Simulation summary

Calculations on the V<sub>N</sub>–Mg<sub>B</sub> center in BN (F-43m, #216) (charge +1, spin 1/2, about C3v symmetry, nucleus: B with 4 N at 1.55 to 1.57 Å, 2.58 Å from the atom with the most spin, mean of 3 alike) with PBEsol on HSE06 geometries yield an isotropic ¹¹B hyperfine coupling a of 3.19 MHz, an axial ¹¹B hyperfine coupling b (A∥ = a + 2b) of 0.66 MHz and a net spin on the atom (in its Voronoi cell) of 0.004 electrons.